Computed values

Calculations on In2Te3 (space group Imm2) with rVV10 yield an energy difference ΔE with respect to the F-43m phase of -33.65 meV atom⁻¹.
With revTPSS, we obtain for NiZnAs (space group Pmn21) (remark: doubtful: it includes the strain energy of another functional's geometry) an energy difference ΔE with respect to the F-43m phase of 37.11 meV atom⁻¹.
With LDA (VWN), we obtain for ZrCo5 (space group Cmmm) (remark: doubtful: it includes the strain energy of another functional's geometry) an energy difference ΔE with respect to the F-43m phase of 36.01 meV atom⁻¹.
Calculations on TaNiGa (space group Cmcm) with hybrid DFT (HSE06) (remark: doubtful: it includes the strain energy of another functional's geometry) yield an energy difference ΔE with respect to the F-43m phase of 48.58 meV atom⁻¹.